First-principles data

Task: estimate the DFT-HSE06 result for the C_O–Ge_Si center in α-quartz silica (P3₂21, trigonal) (charge 0, spin 1, about C1 symmetry, nucleus: O with 2 Si at 1.61 to 1.62 Å, 2.78 Å from the atom with the most spin).
Answer: N_p↑ − N_p↓ in the atom's PAW sphere 0.024 electrons